rev-vdW-DF2 run on the reaction Ta((CH3)3CNH)(NH2)* → Ta((CH3)3CN)(NH2)* + H* on N-terminated ε-TaN(10-11) (remark: the barrier may be too low, as DFT didn't follow the whole path) finished: d(N–H) at the transition state for the bond being cleaved = 1.39 angstrom, modulus of the imaginary harmonic frequency of the transition structure on a rigid slab = 1287 cm⁻¹, net Bader charge on the adsorbate in the activated complex = -0.46 e, ZPE(TS) − ZPE(reactant state) = -0.17 eV
rev-vdW-DF2 run on the reaction Mo(N(CH3)2)(NH)* → Mo(HN(CH3)2)N* on Mo/N-terminated β-Mo2N(001) finished: d(N–H) at the transition state for the bond being cleaved = 1.24 angstrom, N-H bond length in the transition state (forming bond) = 1.43 angstrom, modulus of the imaginary harmonic frequency of the transition structure on a rigid slab = 1476 cm⁻¹, net Bader charge on the adsorbate in the activated complex = -0.37 e, ZPE(TS) − ZPE(reactant state) = -0.13 eV
rev-vdW-DF2 run on reaction 2 NH* → NH2* + N* on N/Ti-terminated TiN(100) finished: d(N–H) at the transition state for the bond being cleaved = 1.25 angstrom, N-H bond length in the transition state (forming bond) = 1.39 angstrom, modulus of the imaginary harmonic frequency of the transition structure on a rigid slab = 1335 cm⁻¹, net Bader charge on the adsorbate in the activated complex = -1.28 e, ZPE(TS) − ZPE(reactant state) = -0.07 eV
rev-vdW-DF2 run on conversion of adsorbed N2H4 and adsorbed chlorine into adsorbed NH2NH and adsorbed HCl on Ir(111) finished: d(N–H) at the transition state for the bond being cleaved = 2.55 angstrom, H-Cl bond length in the transition state (forming bond) = 1.31 angstrom, modulus of the imaginary harmonic frequency of the transition structure on a rigid slab = 268 cm⁻¹, net Bader charge on the adsorbate in the activated complex = -0.11 e, ZPE(TS) − ZPE(reactant state) = -0.16 eV
rev-vdW-DF2 run on CH2NH(ads) → CH2N(ads) + H(ads) on the Ru(0001) surface finished: d(N–H) at the transition state for the bond being cleaved = 1.35 angstrom, modulus of the imaginary harmonic frequency of the transition structure on a rigid slab = 1105 cm⁻¹, net Bader charge on the adsorbate in the activated complex = -0.50 e, ZPE(TS) − ZPE(reactant state) = -0.16 eV